DFT results

- a free-standing (-111) film of 2 cation layers cut from monoclinic (P21/c) HfO2, with 4 H2O taken up on each face per 44 Å² cell: r2SCAN+rVV10 (remark: this method missed its lab check) surface energy (mean of both faces, relative to the crystal and free H2O at 0 K) -0.40 J/m^2, binding energy per adsorbed H2O relative to the pristine film (negative for favorable binding) -1.263 eV
- antipolar Pbca Hf0.5Zr0.5O2 (010) slab in vacuum (6 cation layers), Miller indices referred to a 10.0 × 5.2 × 5.1 Å cell, alternating Hf and Zr planes, 5 H2O adsorbed per 51 Å² cell on each surface: LDA on r2SCAN+rVV10 geometries (remark: the same calculation in r2SCAN+rVV10 missed its lab check) surface energy (mean of both faces, relative to the crystal and free H2O at 0 K) -0.70 J/m^2, binding energy per adsorbed H2O relative to the pristine film (negative for favorable binding) -1.668 eV
- antipolar Pbca ZrO2 (100) slab in vacuum (6 cation layers), hkl in the 10.1 × 5.3 × 5.1 Å cell setting, 1 HF/27 Å² adsorbed on each face: one-shot HSE06 on r2SCAN+rVV10 orbitals and geometries (remark: not checked against measurements) surface energy (mean of both faces, relative to the crystal and free HF at 0 K) 0.46 J/m^2, E_rel w.r.t. monoclinic P21/c bulk and HF(g) at 0 K 181.8 meV per cation, parent bulk phase energy with the monoclinic (P21/c) bulk set to zero 54.5 meV per cation, binding energy per adsorbed HF relative to the pristine film (negative for favorable binding) -2.167 eV